GdCu2Al3 intermetallic (P6/mmm) by PBEsol -> compression modulus 104 GPa
Ni12AlSi3 (nickel aluminum silicide) (P4/mmm) by LDA -> density of electronic states g(E) within roughly 0.4 eV on either side of the Fermi level 0.803 states/eV per atom
C4H10Se (P1), constrained to the C4H10S lattice by rVV10 -> average nearest-neighbor distance ⟨dNN⟩ 1.151 Å, average Se-site bond length (first coordination sphere) 1.487 Å
MoCo4Ga3 (P4/mmm) by WC -> atomic volume 11.9 Å^3/atom